Simulation summary

- rock-salt ScN [Fm-3m], (001) surface, 4.5 Å film: PBE mean distance to the nearest neighbour 2.136 Å, distance between the film's outermost nuclei 2.140 Å, shortest distance between two atoms 2.136 Å
- GeI2 [R-3m], sheet, 2 layers: rev-vdW-DF2 mean distance to the nearest neighbour 3.018 Å, height between the outermost atoms 10.46 Å, mean spacing of the layers 6.923 Å
- AuAg [P-6m2, no. 187], (11-20)-oriented surface, 8.6 Å thin film: PBEsol mean distance to the nearest neighbour 2.772 Å, distance between the film's outermost nuclei 7.077 Å, shortest distance between two atoms 2.717 Å
- Hf$_{2}$W$_{2}$N$_{5}$ [C2/m, no. 12], (010)-oriented surface, 4.3 Å thin film: PBEsol mean distance to the nearest neighbour 2.047 Å, distance between the film's outermost nuclei 2.455 Å, shortest distance between two atoms 2.022 Å
- Bi$_{5}$SbSeTe$_{8}$ [Cm, no. 8], 2D slab, 1L nanosheet: PBE+D3(BJ) mean distance to the nearest neighbour 3.050 Å, height between the outermost atoms 7.556 Å, lattice constant a 4.295 Å, lattice constant b 22.34 Å
- YRu2Si2 [I4/mmm], (100) surface, 6.2 Å film: PBEsol mean distance to the nearest neighbour 2.487 Å, distance between the film's outermost nuclei 4.171 Å, shortest distance between two atoms 2.310 Å
- VSnS$_{4}$ [C2/m, no. 12], 2D slab, 2-layer: PBE+D3(BJ) mean distance to the nearest neighbour 2.390 Å, height between the outermost atoms 8.418 Å, mean spacing of the layers 5.494 Å
- HfMoCN [P3m1, no. 156], (11-20)-oriented surface, 7.4 Å thin film: LDA mean distance to the nearest neighbour 2.082 Å, distance between the film's outermost nuclei 6.026 Å, shortest distance between two atoms 1.971 Å
- W$_{2}$Mo [C2/m, no. 12], (100)-oriented surface, 14.3 Å thin film: PBE mean distance to the nearest neighbour 2.698 Å, distance between the film's outermost nuclei 12.41 Å, shortest distance between two atoms 2.646 Å
- Ga$_{5}$PAs$_{2}$Sb$_{2}$ [R3m, no. 160], (11-20)-oriented surface, 4.1 Å thin film: PBEsol mean distance to the nearest neighbour 2.415 Å, distance between the film's outermost nuclei 2.975 Å, shortest distance between two atoms 2.293 Å
- InAl2PAs2 [Imm2], (100) surface, 6.1 Å film: PBE mean distance to the nearest neighbour 2.462 Å, distance between the film's outermost nuclei 4.777 Å, shortest distance between two atoms 2.369 Å
- orthorhombic PtGe, (001)-oriented surface, 9.1 Å thin film: r2SCAN mean distance to the nearest neighbour 2.484 Å, distance between the film's outermost nuclei 8.378 Å, shortest distance between two atoms 2.447 Å
- VCoSi, (110) film, about 12 Å thick (on the ordered crystal's own axes), with Ga for the outermost Si: PBE mean distance to the nearest neighbour 2.315 Å, height between the outermost atoms 9.891 Å, distance from a replaced site to the nearest atom of the rest of the film 2.404 Å
- L12 Fe$_{3}$Pd, (111)-oriented surface, 8.6 Å thin film: PBE mean distance to the nearest neighbour 2.594 Å, distance between the film's outermost nuclei 6.535 Å, shortest distance between two atoms 2.569 Å
- Li2AgCd, (110) film, about 9 Å thick, with Hg for the outermost Ag: PBEsol mean distance to the nearest neighbour 2.780 Å, height between the outermost atoms 7.439 Å, distance from a replaced site to the nearest atom of the rest of the film 2.822 Å
- W$_{2}$Mo$_{3}$S$_{3}$Se$_{7}$ [Cm, no. 8], 2D slab, 2-layer: r2SCAN+D3(BJ) mean distance to the nearest neighbour 2.466 Å, height between the outermost atoms 9.886 Å, mean spacing of the layers 6.463 Å
- FeCo$_{2}$Pt [Pmmm, no. 47], (110)-oriented surface, 6.3 Å thin film: PBEsol mean distance to the nearest neighbour 2.455 Å, distance between the film's outermost nuclei 4.212 Å, shortest distance between two atoms 2.356 Å
- TiCoCu2 [Pmmm], (110) surface, 8.7 Å film: PBE (remark: doubtful) mean distance to the nearest neighbour 2.413 Å, distance between the film's outermost nuclei 6.831 Å, shortest distance between two atoms 2.369 Å
- KYF4 [R-3m], (11-20) surface, 4.0 Å film: PBEsol mean distance to the nearest neighbour 2.207 Å, distance between the film's outermost nuclei 2.566 Å, shortest distance between two atoms 2.114 Å
- wurtzite GaSb, (10-10)-oriented surface, 11.2 Å thin film: PBEsol mean distance to the nearest neighbour 2.619 Å, distance between the film's outermost nuclei 9.294 Å, shortest distance between two atoms 2.573 Å
- W2MoSi6 [C222], (001) surface, 19.8 Å film: PBEsol mean distance to the nearest neighbour 2.515 Å, distance between the film's outermost nuclei 17.69 Å, shortest distance between two atoms 2.428 Å
- hcp Sc, (0001)-oriented surface, 7.6 Å thin film: PBEsol mean distance to the nearest neighbour 3.105 Å, distance between the film's outermost nuclei 4.923 Å, shortest distance between two atoms 3.105 Å
- YInN$_{2}$ [P4/mmm, no. 123], (110)-oriented surface, 9.6 Å thin film: PBE mean distance to the nearest neighbour 2.338 Å, distance between the film's outermost nuclei 7.228 Å, shortest distance between two atoms 2.303 Å
- VSnSe$_{4}$ [P2/m, no. 10], 2D slab, 2-layer: PBE+D3(BJ) mean distance to the nearest neighbour 2.533 Å, height between the outermost atoms 8.971 Å, mean spacing of the layers 5.816 Å